DFT results

With MACE-MPA-0 (machine-learned potential), we obtain for hexagonal Sn₂InPd₃ (P6/mmm, No. 191) a shear modulus (Hill average) of 35.69 GPa, a Young's modulus (Hill average) of 94.32 GPa, an elastic constant C11 of 139.9 GPa, an elastic constant C12 of 64.87 GPa, an elastic constant C13 of 56.16 GPa and an elastic constant C33 of 158.3 GPa. With MACE-MPA-0 (machine-learned potential), we obtain for orthorhombic In₄Sb₃Se (Cmmm, No. 65) a shear modulus (Hill average) of 19.64 GPa, a Young's modulus (Hill average) of 51.40 GPa, a Poisson's ratio (Hill average) of 0.309, a longitudinal speed of sound in a polycrystal of 3.238 km/s, a transverse speed of sound in a polycrystal of 1.703 km/s and an elastic Debye temperature of 187.4 K. With PET-MAD-S 1.6 (machine-learned potential), we obtain for tetragonal TaBiO₄ (I4₁/amd, No. 141) a shear modulus (Hill average) of 37.04 GPa, a Young's modulus (Hill average) of 100.5 GPa, an elastic constant C11 of 211.8 GPa, an elastic constant C12 of 51.09 GPa, an elastic constant C13 of 74.48 GPa and an elastic constant C33 of 230.5 GPa. With SevenNet-0 (machine-learned potential), we obtain for hexagonal Pb₅GaMn₆Zr (P6̄m2, No. 187) (remark: not the ground state) a shear modulus (Hill average) of 35.78 GPa, a Young's modulus (Hill average) of 90.68 GPa, an elastic constant C11 of 128.6 GPa, an elastic constant C12 of 41.51 GPa, an elastic constant C13 of 25.91 GPa and an elastic constant C33 of 139.9 GPa. With MACE-MPA-0 (machine-learned potential), we obtain for monoclinic NiMo₇ (P2/m, No. 10) a shear modulus (Hill average) of 91.20 GPa, a Young's modulus (Hill average) of 246.5 GPa, a Poisson's ratio (Hill average) of 0.352, a longitudinal speed of sound in a polycrystal of 6.308 km/s, a transverse speed of sound in a polycrystal of 3.018 km/s and an elastic Debye temperature of 408.4 K. With MACE-MPA-0 (machine-learned potential), we obtain for orthorhombic Pd₅Mn (Cmmm, No. 65) a shear modulus (Hill average) of 52.53 GPa, a Young's modulus (Hill average) of 140.3 GPa, a Poisson's ratio (Hill average) of 0.336, a longitudinal speed of sound in a polycrystal of 4.482 km/s, a transverse speed of sound in a polycrystal of 2.228 km/s and an elastic Debye temperature of 299.5 K. Calculations on LuGe3 (Cmcm) (on the lattice of TiGe3) with PET-MAD-S 1.6 (machine-learned potential) yield a shear modulus (Hill average) of 76.08 GPa, a Young's modulus (Hill average) of 197.0 GPa, a Poisson's ratio (Hill average) of 0.295, a longitudinal speed of sound in a polycrystal of 5.174 km/s, a transverse speed of sound in a polycrystal of 2.792 km/s and an elastic Debye temperature of 362.9 K. Calculations on orthorhombic Al₅FeMn₂ (Amm2, No. 38) with SevenNet-l3i5 (machine-learned potential) yield a shear modulus (Hill average) of 41.94 GPa, a Young's modulus (Hill average) of 112.3 GPa, a Poisson's ratio (Hill average) of 0.339, a longitudinal speed of sound in a polycrystal of 6.105 km/s, a transverse speed of sound in a polycrystal of 3.011 km/s and an elastic Debye temperature of 422.8 K. With PET-OMat-S (machine-learned potential), we obtain for orthorhombic Ga₄Zr₃ (Immm, No. 71) a shear modulus (Hill average) of 59.17 GPa, a Young's modulus (Hill average) of 149.5 GPa, a Poisson's ratio (Hill average) of 0.264, a longitudinal speed of sound in a polycrystal of 5.170 km/s, a transverse speed of sound in a polycrystal of 2.929 km/s and an elastic Debye temperature of 363.4 K. Calculations on monoclinic ordered Zr₀.₈₇₅Ti₀.₁₂₅Si (Cm, No. 8) with PET-OMAD-S (machine-learned potential) yield a shear modulus (Hill average) of 90.82 GPa, a Young's modulus (Hill average) of 222.9 GPa, a Poisson's ratio (Hill average) of 0.227, a longitudinal speed of sound in a polycrystal of 6.798 km/s, a transverse speed of sound in a polycrystal of 4.038 km/s and an elastic Debye temperature of 518.0 K. With GGA-PBEsol, we obtain for hexagonal Na₂Se (P6₃/mmc, No. 194) a shear modulus (Hill average) of 8.69 GPa, a Young's modulus (Hill average) of 23.52 GPa, a Poisson's ratio (Hill average) of 0.354, a longitudinal speed of sound in a polycrystal of 3.535 km/s and a transverse speed of sound in a polycrystal of 1.681 km/s. Calculations on orthorhombic AuYOSe (Cmme, No. 67) with SevenNet-l3i5 (machine-learned potential) yield a shear modulus (Hill average) of 31.60 GPa, a Young's modulus (Hill average) of 83.96 GPa, a Poisson's ratio (Hill average) of 0.328, a longitudinal speed of sound in a polycrystal of 3.870 km/s, a transverse speed of sound in a polycrystal of 1.957 km/s and an elastic Debye temperature of 244.1 K. Calculations on Ge4Se5S (C2/m) with MACE-MPA-0 (machine-learned potential) (remark: doubtful: it relaxed to a cell whose proportions differ from the given one's by over 8%) yield a shear modulus (Hill average) of 15.97 GPa, a Young's modulus (Hill average) of 40.35 GPa, a Poisson's ratio (Hill average) of 0.263, a longitudinal speed of sound in a polycrystal of 3.151 km/s, a transverse speed of sound in a polycrystal of 1.786 km/s and an elastic Debye temperature of 205.6 K. With MACE-MPA-0 (machine-learned potential), we obtain for hexagonal AuAgCa₂As₂ (P6̄m2, No. 187) a shear modulus (Hill average) of 26.83 GPa, a Young's modulus (Hill average) of 69.33 GPa, an elastic constant C11 of 123.0 GPa, an elastic constant C12 of 61.45 GPa, an elastic constant C13 of 32.22 GPa and an elastic constant C33 of 56.45 GPa. With PET-OMat-S (machine-learned potential), we obtain for monoclinic Pt₇Nb₂ (C2/m, No. 12) a shear modulus (Hill average) of 39.80 GPa, a Young's modulus (Hill average) of 112.6 GPa, a Poisson's ratio (Hill average) of 0.415, a longitudinal speed of sound in a polycrystal of 3.981 km/s, a transverse speed of sound in a polycrystal of 1.518 km/s and an elastic Debye temperature of 201.1 K. Calculations on Sr2Mg2SiSn (P21/m) with PET-OMAD-S (machine-learned potential) yield a shear modulus (Hill average) of 26.86 GPa, a Young's modulus (Hill average) of 65.15 GPa, a Poisson's ratio (Hill average) of 0.213, a longitudinal speed of sound in a polycrystal of 4.419 km/s, a transverse speed of sound in a polycrystal of 2.669 km/s and an elastic Debye temperature of 292.1 K.